RhAl (space group Pm-3m), S trapped at a vacancy of Rh, S next to 8 Al and 5 Rh by RPBE on rescaled r²SCAN geometries (remark: not checked against measurements; the small cell strains the interstitial, raising its energy) -> interstitial S–vacancy binding energy without zero-point correction (positive = attractive) 3.28 eV, trapping energy of interstitial sulfur at the vacancy (positive if trapping is favourable, including r2SCAN zero-point energy) 3.33 eV
Ta (space group P4$_{2}$/mnm), one sulfur atom captured by a single vacancy, energetically most favorable Ta site, S adjacent to 8 Ta by r²SCAN (remark: not checked against measurements; includes the vacancy's move to another kind of site) -> interstitial S–vacancy binding energy without zero-point correction (positive = attractive) 3.17 eV, E$_{bind}$(S_i–vacancy) incl. ZPE (attraction positive) 3.20 eV